First-principles data

[TASK on r²SCAN geometries] rhombohedral InGaZnO₄ (R3m) with Sb substituting for 25% of the Zn (3.1×10²¹ dopants per cm³), crystal with Ga and Zn in separate layers, periodic array of neutral dopants, at the undoped r2SCAN lattice, site symmetry m, no spin-orbit coupling (remark: not checked against measurements; its carriers are neither clearly free nor bound; the conduction band edge is ill-defined): shift on doping of the lowest level into which the conduction band edge splits = -2.049 eV, spectral weight of the lowest level into which the conduction band edge splits = 39 %, shift on doping of the second-lowest level into which the conduction band edge splits = 0.654 eV, spectral weight of the second-lowest level into which the conduction band edge splits = 57 %
[r2SCAN] heavily N-doped diamond (Fd-3m, doping concentration 2.8 × 10²¹ cm⁻³, 1.56% of C lattice sites), periodic array of neutral dopants, at the undoped r2SCAN lattice, site symmetry 3m, no spin-orbit coupling (remark: not checked against measurements): shift on doping of the lowest level into which the conduction band edge splits (minority spin) = -0.395 eV, spectral weight of the lowest level into which the conduction band edge splits (minority spin) = 33 %, shift on doping of the second-lowest level into which the conduction band edge splits (minority spin) = -0.088 eV, spectral weight of the second-lowest level into which the conduction band edge splits (minority spin) = 48 %, shift on doping of the third-lowest level into which the conduction band edge splits (minority spin) = 0.530 eV, spectral weight of the third-lowest level into which the conduction band edge splits (minority spin) = 13 %